Computed values

wurtzite MgTe, +3% shear strain between [11-20] and [1-100]
functional: r2SCAN
elastic strain energy: 1.227 meV per atom
shear stress τ: 0.388 GPa

hexagonal-diamond Ge, +3% uniaxial strain along [1-100], other dimensions held
functional: PET-MAD-S 1.6 (machine-learned potential)
elastic strain energy: 6.944 meV per atom
uniaxial stress σ (positive in tension): 3.192 GPa

Cs2KCo3Se6 [C2/m], +2.4% biaxial strain in the (100) plane, other dimensions held
functional: r2SCAN
elastic strain energy: 9.992 meV per atom
average in-plane stress (tensile positive): 2.741 GPa

LuAuGe [P63mc], +2% uniaxial strain along [1-100], other dimensions held
functional: PET-OMAD-S (machine-learned potential)
elastic strain energy: 4.010 meV per atom
uniaxial stress σ (positive in tension): 3.200 GPa

Hf2SnS2Se4 [P3m1], -3% biaxial strain in the (0001) plane
functional: rVV10
elastic strain energy: 20.34 meV per atom
average in-plane stress (tensile positive): -4.534 GPa

Mg3Zn2O5 [R-3m], +0.8% biaxial strain in the (0001) plane
functional: PET-OMAD-S (machine-learned potential)
elastic strain energy: 1.396 meV per atom
average in-plane stress (tensile positive): 2.887 GPa

wolframite-type ScTaO4, +2% uniaxial strain along [100]
functional: r2SCAN
elastic strain energy: 2.478 meV per atom
uniaxial stress σ (positive in tension): 3.492 GPa

B2PAs [Pmc21], -1.2% biaxial strain in the (001) plane
functional: rSCAN
elastic strain energy: 5.235 meV per atom
average in-plane stress (tensile positive): -5.582 GPa

SiTe2 [Ibam], +0.75% biaxial strain in the (001) plane
functional: LDA
elastic strain energy: 0.207 meV per atom
average in-plane stress (tensile positive): 0.249 GPa

TlHF2 [R-3m], -1% uniaxial strain along [0001]
functional: r2SCAN
elastic strain energy: 0.056 meV per atom
uniaxial stress σ (positive in tension): -0.102 GPa

Na2AgCl3 [Immm], +1% biaxial strain in the (001) plane
functional: r2SCAN
elastic strain energy: 0.697 meV per atom
average in-plane stress (tensile positive): 0.510 GPa

Si2CSn [Fmm2], +3.6% biaxial strain in the (001) plane, other dimensions held
functional: optB88-vdW
elastic strain energy: 30.91 meV per atom
average in-plane stress (tensile positive): 6.512 GPa

1T-HfSe2, -1.6% uniaxial strain along [1-100]
functional: vdW-DF3-opt1
elastic strain energy: 2.308 meV per atom
uniaxial stress σ (positive in tension): -1.878 GPa

BeTe [P42/mnm], +2% uniaxial strain along [110]
functional: SevenNet-l3i5 (machine-learned potential)
elastic strain energy: 0.971 meV per atom
uniaxial stress σ (positive in tension): 0.660 GPa

Ga2AlBN4 [P-42m], +1.5% biaxial strain in the (001) plane
functional: r2SCAN
elastic strain energy: 4.740 meV per atom
average in-plane stress (tensile positive): 5.377 GPa

Ba2BiNbO6 [C2/m], -0.8% uniaxial strain along [001]
functional: PBEsol
elastic strain energy: 0.504 meV per atom
uniaxial stress σ (positive in tension): -1.310 GPa

BaAsF [Cmcm], -2% biaxial strain in the (001) plane
functional: PET-MAD-S 1.6 (machine-learned potential)
elastic strain energy: 6.091 meV per atom
average in-plane stress (tensile positive): -2.140 GPa

Hg6ZnS2Se5 [R3m], +1.12% shear strain between [0001] and [1-100]
functional: PET-MAD-S 1.6 (machine-learned potential)
elastic strain energy: 0.140 meV per atom
shear stress τ: 0.149 GPa

RbHS [Cmcm], +1% biaxial strain in the (001) plane
functional: LDA
elastic strain energy: 0.278 meV per atom
average in-plane stress (tensile positive): 0.241 GPa

rhombohedral WS2, +3.6% uniaxial strain along [11-20], other dimensions held
functional: rev-vdW-DF2
elastic strain energy: 15.34 meV per atom
uniaxial stress σ (positive in tension): 7.619 GPa

Hf2GeN [P63/mmc], +2.4% biaxial strain in the (0001) plane
functional: PBEsol
remark: doubtful
elastic strain energy: 10.44 meV per atom

CdMgSTe [Pmm2], -2.25% biaxial strain in the (100) plane, other dimensions held
functional: PBEsol
elastic strain energy: 10.06 meV per atom
average in-plane stress (tensile positive): -2.646 GPa

In2S3 [C2/m], +2% biaxial strain in the (001) plane
functional: r2SCAN
elastic strain energy: 6.229 meV per atom
average in-plane stress (tensile positive): 2.049 GPa

PbBiO2F [P21/m], +0.75% uniaxial strain along [001]
functional: PBEsol
elastic strain energy: 0.117 meV per atom
uniaxial stress σ (positive in tension): 0.268 GPa

KNa2POS3 [Cm], +4.5% biaxial strain in the (001) plane
functional: PBEsol
elastic strain energy: 5.736 meV per atom
average in-plane stress (tensile positive): 0.564 GPa

Mg2STe [R3m], +1.5% shear strain between [1-100] and [0001]
functional: LDA
elastic strain energy: 0.205 meV per atom
shear stress τ: 0.161 GPa

KSnS3 [P-1], -3% biaxial strain in the (001) plane
functional: PBEsol
elastic strain energy: 4.409 meV per atom
average in-plane stress (tensile positive): -0.865 GPa

orthorhombic FeSe2, +2% biaxial strain in the (010) plane
functional: PET-OMAD-S (machine-learned potential)
elastic strain energy: 11.52 meV per atom
average in-plane stress (tensile positive): 5.636 GPa

LuAgSSe [R-3m], -1.5% biaxial strain in the (11-20) plane
functional: r2SCAN+D3(BJ)
elastic strain energy: 2.050 meV per atom
average in-plane stress (tensile positive): -0.998 GPa

InGa4As2Sb3 [Imm2], +2% biaxial strain in the (001) plane
functional: r2SCAN
elastic strain energy: 6.033 meV per atom
average in-plane stress (tensile positive): 1.712 GPa

β-Sn [I41/amd], +2.4% biaxial strain in the (100) plane
functional: PET-OMat-S (machine-learned potential)
elastic strain energy: 4.429 meV per atom
average in-plane stress (tensile positive): 1.062 GPa

Al8P5Sb3 [Pm], +2.25% biaxial strain in the (010) plane, other dimensions held
functional: PBEsol
elastic strain energy: 12.04 meV per atom
average in-plane stress (tensile positive): 3.519 GPa